DFT results

- La₂Pt₄CuSi₃ (P4̄m2): r2SCAN meta-GGA states at the Fermi level 0.39 per eV per atom
- CaLaPdZn (F4̄3m): r2SCAN meta-GGA states at the Fermi level 0.70 per eV per atom
- Sc₆Si₂SeS₃ (C2/m): r2SCAN meta-GGA absorption of a small sphere in water (400 to 700 nm) 20 μm²/μm³, absorption of a small sphere in water (700 to 1350 nm) 9.6 μm²/μm³
- HfNiCuZn (F4̄3m): r2SCAN meta-GGA plasma frequency 4.88 eV, rms Fermi velocity 4.52 ×10⁵ m/s, resistivity times mean free path 9.83 ×10⁻¹⁶ Ω m²
- Y₇Cu₃Te₁₂ (P1): r²SCAN+rVV10 distance to the next valence band 0.00 eV
- Ca₂PtGa (R3m): r²SCAN+rVV10 electrons per atom (filled shells, Pt 5d) 9.2, band centre from the Fermi level (filled shells, Pt 5d) -3.42 eV, electrons per atom (filled shells, Ga 4s) 1.5, band centre from the Fermi level (filled shells, Ga 4s) -6.56 eV, electrons per atom (filled shells, Ga 4p) 2.8, band centre from the Fermi level (filled shells, Ga 4p) -2.56 eV
- Sr2V(BO3)2 (R-3m): r²SCAN+U electron mass (in the ab plane) 0.75 m_e, electron mass (along c) 0.36 m_e
- Ba₁₂MgZn₅ (Immm): r2SCAN meta-GGA site moments (Mg) 0.06 μB
- Rb2SiBrCl5 (I4mm): r²SCAN+rVV10 shifted to the HSE06 gap refractive index at long wavelengths 1.75, electronic permittivity 3.06, refractive index at 589 nm 1.77, birefringence at long wavelengths 0.022, birefringence at 589 nm 0.026, Abbe number 43
- C₁₄H₉Cl₂N₃O₃S (P1̄): r²SCAN+rVV10 nearest neighbours (H–N) 1.01 Å, nearest neighbours (C–H) 1.08 Å, nearest neighbours (C–O) 1.23 Å, nearest neighbours (O–N) 1.23 Å, nearest neighbours (C–N) 1.34 Å, nearest neighbours (C–C) 1.38 Å
- RbCu₂TaS₄ (Ama2): r2SCAN meta-GGA nearest neighbours (Ta–S) 2.28 Å, nearest neighbours (Cu–S) 2.32 Å, nearest neighbours (Rb–S) 3.51 Å
- W₅O₁₁(PO₄)₂ (P2₁): r²SCAN+U spin polarisation of current -2 %
- La2Pt3As (Fmmm): r2SCAN meta-GGA states at the Fermi level per eV per atom of its element (La 5d) 0.32, states at the Fermi level per eV per atom of its element (La 4f) 0.037, states at the Fermi level per eV per atom of its element (Pt 5d) 0.17, states at the Fermi level per eV per atom of its element (As 4s) 0.005, states at the Fermi level per eV per atom of its element (As 4p) 0.19
- PtS-type platinum monoxide: r2SCAN meta-GGA elastic constant (C11) 294 GPa, elastic constant (C12) 121 GPa, elastic constant (C13) 187 GPa, elastic constant (C33) 370 GPa, elastic constant (C44) 39.1 GPa, elastic constant (C66) 21.2 GPa
- ZnSc4Se3 (Cmmm): r2SCAN meta-GGA formation energy -1.43 eV/atom
- YZr₂N₃ (I4/mmm): r2SCAN meta-GGA mean Bader basin volume (Y) 12.0 Å³, mean Bader basin volume (Zr) 12.0 Å³, mean Bader basin volume (N) 13.6 Å³